{"compound": "uncharged aqueous species [Co(C5H7O2)(OH)(H2O)2]", "system": "trigonal bipyramidal, quartet, ligand bound by 2 carbonyl O; ligand, in any protonation state: acetylacetonate", "method": "B3LYP-D4/C-PCM with no outer waters", "shortest bond length from Co to the ligand's carbonyl O [Å]": 2.004, "longest bond length from Co to the ligand's carbonyl O [Å]": 2.024, "Co–OH bond length [Å]": 1.921, "shortest bond distance between cobalt and an aqua ligand [Å]": 2.105, "greatest cobalt–oxygen bond length to an aqua ligand [Å]": 2.292}